First-principles data

When MoOCl$_3$(g) + 3/2 H$_2$(g) → Mo(s) + 1/2 O$_2$(g) + 3 HCl(g) is calculated with rev-vdW-DF2 (remark: this method missed its lab check, putting depositions too far uphill), the ZPE-uncorrected reaction energy (electronic energies only) is 2.85 eV, the free energy of reaction, ΔG$_r$, at 200 °C and a partial pressure of 1 bar for each gas is 2.34 eV, the free energy of reaction, ΔG$_r$, at 300 °C and a partial pressure of 1 bar for each gas is 2.23 eV and the free energy of reaction, ΔG$_r$, at 400 °C and a partial pressure of 1 bar for each gas is 2.13 eV.
When the reaction Ru(EtCp)(dmpd)(g) + 14 HCOOH(g) → Ru(s) + 28 CO(g) + 24 H2(g) (dmpd: 2,4-dimethylpentadienyl) is calculated with RPBE//rev-vdW-DF2 (remark: this method missed its lab check, putting depositions too far uphill), the ZPE-uncorrected reaction energy (electronic energies only) is 30.07 eV, the free energy of reaction, ΔG$_r$, at 200 °C and a partial pressure of 1 bar for each gas is -0.63 eV, the free energy of reaction, ΔG$_r$, at 300 °C and a partial pressure of 1 bar for each gas is -5.74 eV and the free energy of reaction, ΔG$_r$, at 400 °C and a partial pressure of 1 bar for each gas is -10.88 eV.